DFT results

formula  symmetry  case  method  remark  result
MgCdS2  Cm, #8  -  r2SCAN  signs depend on the cell's orientation  piezoelectric constant d31 -2.3 pC/N; piezoelectric constant d32 5.3 pC/N; piezoelectric constant d33 -3.0 pC/N; piezoelectric constant d35 6.3 pC/N
CrTiO3  P1  -  r2SCAN+U and HSE06  signs depend on the cell's orientation  piezoelectric constant d11 -3.0 pC/N; piezoelectric constant d12 -0.9 pC/N; piezoelectric constant d13 2.1 pC/N; piezoelectric constant d14 -6.1 pC/N; piezoelectric constant d15 0.4 pC/N; piezoelectric constant d16 -0.4 pC/N
La2BiF11  Ibam  -  r2SCAN  has imaginary modes  min. phonon freq. (imag. as negative) -75 cm⁻¹; highest lattice vibrational frequency 572 cm⁻¹; highest zone-center longitudinal optical phonon frequency 567 cm⁻¹
Li2AlO(BO3)  P21/c, #14  at a temperature of 600 K  r2SCAN  -  50% thermal conductivity accumulation frequency 73 cm⁻¹; 90% thermal conductivity accumulation frequency 201 cm⁻¹
SrAu2F8  I422  -  r2SCAN  -  static ε_r 4.4
Ca2Ga2Se2S3  P-3m1  -  r2SCAN+rVV10  -  mean on-site force constant Φ_ii of Ca 109 N/m; mean on-site force constant Φ_ii of Ga 157 N/m; mean on-site force constant Φ_ii of Se 113 N/m; mean on-site force constant Φ_ii of S 124 N/m
DyAsS  Pnma  -  r2SCAN + spin-orbit coupling  The undoped crystal's own electrons and holes change the coefficient by 10 μV/K or more up to 10¹⁹ per cm³ at 300 K, up to 10¹⁹ at 600 K and up to 10²⁰ at 900 K, and the second set's often at heavier doping and lower temperature too. Those values, of which some even have their sign reversed, hang on the gap, and on giving electrons and holes the same relaxation time. r2SCAN usually makes a gap too narrow. In the DFT code and without spin-orbit coupling, HSE06 gives these bands a gap of 0.03 eV  ratio of c-axis electrical conductivity to relaxation time at 300 K without doping 1.7 ×10¹⁸ per Ω m s; ratio of c-axis electrical conductivity to relaxation time at 600 K without doping 6.5 ×10¹⁸ per Ω m s; ratio of c-axis electrical conductivity to relaxation time at 900 K without doping 12 ×10¹⁸ per Ω m s
LaPtGe2  Cmcm, #63  -  PBEsol + spin-orbit coupling  -  electrical resistivity along the a axis at 300 K 27 micro-ohm cm; 300 K resistivity in the b direction 80 micro-ohm cm; resistivity parallel to c at 300 K 31 micro-ohm cm
KSrAsO4·8H2O  I41md  -  r2SCAN  -  highest lattice vibrational frequency 3589 cm⁻¹; highest zone-center longitudinal optical phonon frequency 3547 cm⁻¹; mean phonon frequency 1047 cm⁻¹; Debye temperature from the mean phonon frequency 2008 K; maximum phonon gap width Δω_max 1519 cm⁻¹; ZPE 194.6 meV/atom
Mg(VO)2(PO4)2  C2/m  -  r2SCAN+U  -  average vibrational frequency of the magnesium atoms 332 cm⁻¹; average vibrational frequency of the vanadium atoms 338 cm⁻¹; average vibrational frequency of the phosphorus atoms 642 cm⁻¹; average vibrational frequency of the oxygen atoms 516 cm⁻¹
CaYCuSe2S  Cmcm, #63  -  HSE06 + spin-orbit coupling  -  intrinsic σ/τ along the a axis at 900 K 7.9e-05 ×10¹⁸ per Ω m s; undoped electrical conductivity over relaxation time along the b axis at 900 K 4.3e-05 ×10¹⁸ per Ω m s; ratio of c-axis electrical conductivity to relaxation time at 900 K without doping 3.9e-05 ×10¹⁸ per Ω m s
Ba2Cu2O5  Pna21  at 300 K  r2SCAN  -  κ_L along a in a single 100 nm grain 1.6 W/(m·K); lattice thermal conductivity along the b axis within a single 100 nm grain 1.8 W/(m·K); κ_L along c in a single 100 nm grain 1.6 W/(m·K)
Na5H7Se4O18  P-1, #2  mobile holes (h⁺)  r2SCAN + spin-orbit coupling  The holes are so heavy that they may hop rather than move in bands, which the calculation assumes  S (600 K, doping 1e+18 cm⁻³) 800 μV/K; S (600 K, doping 1e+19 cm⁻³) 602 μV/K; S (600 K, doping 1e+20 cm⁻³) 403 μV/K; S (600 K, doping 1e+21 cm⁻³) 198 μV/K
K3Eu(PO4)2  P21/m, #11  at a temperature of 300 K  r2SCAN  -  3rd-order/2nd-order force ratio in percent for thermal displacements with classical statistics 15; 100 × τ_4ph⁻¹/τ_total⁻¹ for heat-carrying modes 18; coherences' conductivity κ_C as a percentage of total lattice thermal conductivity 28
rutile GeO2  P42/mnm, #136  at a temperature of 300 K  r2SCAN  -  3rd-order/2nd-order force ratio in percent for thermal displacements with classical statistics 11; 100 × τ_4ph⁻¹/τ_total⁻¹ for heat-carrying modes 3; coherences' conductivity κ_C as a percentage of total lattice thermal conductivity 1
Ca4As2S  I-42d, #122  -  r2SCAN  signs depend on the cell's orientation  electronic contribution to the Pockels coefficient r63 -0.31 pm/V; electronic contribution to the Pockels coefficient r41 -0.30 pm/V